PBEsol gives ordered InP<sub>0.75</sub>Sb<sub>0.25</sub> (I-42m, tetragonal) (remark: doubtful: the gap is so narrow that the bands may be inverted) a CBM effective mass of 0.02 m_e.
PBEsol predicts that Ga3Al3As3SbP2 (P31m) has a CBM effective mass of 0.12 m_e.
GFN1-xTB (tight binding) gives Cu3AgBr4 (P-43m) a CBM effective mass of 0.43 m_e.
vdW-DF-cx gives Na10In2Se3S5 (P1) a CBM effective mass of 0.27 m_e.
PBE gives ordered Al<sub>0.5</sub>Ga<sub>0.5</sub>P<sub>0.75</sub>As<sub>0.25</sub> (Amm2, orthorhombic) (remark: doubtful) a CBM effective mass of 0.18 m_e.
r2SCAN+rVV10 predicts that a freestanding sheet of ordered SnS<sub>0.5</sub>Se<sub>0.5</sub> (Amm2, orthorhombic) (3 layers) has a CBM effective mass of 0.97 m_e.
PBEsol gives MgCdIn3AlO8 (R3m) a CBM effective mass of 0.23 m_e.
PBEsol predicts that BiNbO4 (I41/amd) has a CBM effective mass of 0.48 m_e.
SCAN predicts that SnWO<sub>5</sub> (Pmc2<sub>1</sub>, orthorhombic) has a CBM effective mass of 0.44 m_e.
PBEsol gives MgZnGeO<sub>4</sub> (Imma, orthorhombic) a CBM effective mass of 0.30 m_e.
PBEsol predicts that GeSb2S2Te2 (R3m) has a CBM effective mass of 0.19 m_e.
PBE+D3 predicts that ordered Sn<sub>0.5</sub>Si<sub>0.5</sub>O<sub>2</sub> (Pnc2, orthorhombic) has a CBM effective mass of 0.27 m_e.
PBE+D3(BJ) predicts that a freestanding sheet of WS<sub>2</sub> (P6<sub>3</sub>/mmc, hexagonal) (2 layers) has a CBM effective mass of 0.60 m_e.
PBE gives ZrSn<sub>2</sub>GeSi<sub>2</sub>N<sub>8</sub> (Pm, monoclinic) a CBM effective mass of 0.30 m_e.
PBE gives BaSrTiPbO<sub>6</sub> (Pmm2, orthorhombic) a CBM effective mass of 0.68 m_e.
revPBE+D3(BJ) gives BaSr3Si4N8 (Cm) a CBM effective mass of 0.44 m_e.